First-principles data

At the r2SCAN level, H at an interstitial site (H_i) in Ti4Fe2As3 (titanium iron arsenide) (Amm2, orthorhombic) shows a binding energy for single-H insertion of 0.10 eV, a relaxation volume Ω_rel of an interstitial hydrogen atom of 1.9 Å^3, a M_tot(host cell + one H atom) − M_tot(host cell) of 0.02 Bohr magnetons and a drop in the cell's total magnetization with one H atom added of -0.02 Bohr magnetons.
At the DD-r²SCANH level, diopside (calcium magnesium metasilicate) shows a theoretical energy gap of 9.12 eV.
According to r²SCAN+rVV10, the (110) surface of BiIn3Te2 (I4/mmm) has an E_vac − EF of 4.35 eV.
According to r2SCAN, K2Si4O9 (P-1) has a theoretical energy gap of 5.20 eV.
According to r²SCAN+rVV10, Zr5As2Te4 (R-3m) has an ω_max(Γ) without LO-TO splitting of 252 1/cm.
At the HSE06 level, Li2MgSi (lithium magnesium silicide) (P-43m, cubic) shows a theoretical energy gap of 0.49 eV.
At the r²SCAN+rVV10 level, Na2PdBr6 (sodium palladium bromide) (P21/c, monoclinic) shows a bulk modulus B0 of 22 GPa.
At the HSE06 level, Cd2ZnO3 (cadmium zinc oxide) (Cmc21, orthorhombic) shows an atomic volume of 14.7 Å3/atom.
According to r²SCAN+rVV10, intermetallic Cs3Ag3Bi2 (R-3m, rhombohedral) has a magnetization M of 0.00 μ_B/atom.
At the r2SCAN level, the (10-13) surface of Cu2HfGa (P63/mmc) shows an E_vac − EF of 4.30 eV.
According to r2SCAN, Ni15ZnGe4 (nickel zinc germanide) (P4/mmm, tetragonal) has a G of 98 GPa and a modulus of elasticity of 254 GPa.
At the HSE06+D3 level, wurtzite-derived zinc antimony nitride (Cmc21, orthorhombic) shows an atomic volume of 12.6 Å3/atom.
According to r2SCAN, the (110) face of pyrochlore Pt2In2O7 has an ionization potential of 5.62 eV.
At the r²SCAN, against HSE06's band edges level, Ni at the Al position (Ni_Al) in In2AlP3 (indium aluminum phosphide) (I-4m2, tetragonal) shows an energy of the defect's acceptor level (E_VBM = 0) of 0.67 eV and an ionization energy of the deepest defect level, measured from the nearer band edge of 0.67 eV.
At the r²SCAN+rVV10 level, CdBe2Se3 (cadmium beryllium selenide) (Fdd2, orthorhombic) shows an electron band mass of 0.25 m₀.
At the r²SCAN+rVV10 level, the (010) surface of Mn5GeSi2 (Amm2) shows an E_surf of 2.01 J/m2.
At the r2SCAN level, the (11-23) face of ScNi6Ge4 (scandium nickel germanide) (R-3m, rhombohedral) shows an E_surf of 1.35 J/m2.
At the r2SCAN level, the (10-16) face of Zr6N (zirconium nitride) (P-3m1, trigonal) shows an E_surf of 1.91 J/m2.
At the HSE06 level, trirutile iron(II) tantalate shows a theoretical minimum vertical gap between the valence and conduction bands of 2.54 eV.
According to r2SCAN, Ti4V7WO28 (titanium vanadium tungsten oxide) (R3, rhombohedral) has a bulk modulus B0 of 62 GPa.
According to r²SCAN0, Mg8Sc15InO32 (R-3m) has an atomic volume of 11.8 Å3/atom.
At the r2SCAN level, intermetallic Nb2W3Mo2 (R-3m, rhombohedral) shows a r2SCAN Ead(H2O) of -0.84 eV, a r2SCAN Ead(NH3) of -1.13 eV and a r2SCAN adsorption energy difference (H2O minus NH3) of 0.29 eV.
According to the study of adsorption in BEEF-vdW (on RPBE's structures), the (0001) face of intermetallic La2Rh3Ga (R-3m, rhombohedral) has a BEEF-vdW ensemble standard deviation of the CO adsorption energy of 0.18 eV.
At the HSE06 level, ScAsTe (Pnma, orthorhombic) shows an atomic volume of 22.2 Å3/atom.
At the r2SCAN level, a neutral Zn vacancy defect (v_Zn) in Sr2Pt7ZnP3 (strontium platinum zinc phosphide) (I-4m2, tetragonal) shows a change in net magnetic moment per vacancy of 0.00 Bohr magnetons.
According to r²SCAN+U, Ca12Fe8Zr8GeSi3O48 (I-4) has a magnetization M of 0.00 μ_B/atom.
According to the study of adsorption in HSE06+D4 (starting from r²SCAN+rVV10's structures), the (100) face of germanium ditelluride (GeTe2) (I-42d, tetragonal) has a CO adsorption energy (HSE06+D4) of -0.21 eV.
At the r²SCAN+rVV10 level, a neutral Ag vacancy defect (v_Ag) in Ag2CdSiTeSe3 (Cm, monoclinic) shows a change in net magnetic moment per vacancy of 0.00 Bohr magnetons.
At the r2SCAN level, cubic Laves phase HfFe2 shows a ΔEf of -0.26 eV atom⁻¹.
At the HSE06 level, 8H hexagonal perovskite Ba2CrTaO6 shows a theoretical minimum vertical gap between the valence and conduction bands of 3.87 eV.
At the the study of a defect (r²SCAN+rVV10, against HSE06's band edges) level, Ag at an interstitial site (Ag_i) in Cu2CdGeTe2Se2 (C2, monoclinic) shows an E_form (mid-gap Fermi level, growth conditions favoring the defect) of 1.03 eV and a midgap interstitial formation energy E_form relative to the elemental phase of 0.98 eV.
At the r²SCAN+rVV10 level, Y5Se2S5 (C2/m, monoclinic) shows a G of 38 GPa and a modulus of elasticity of 99 GPa.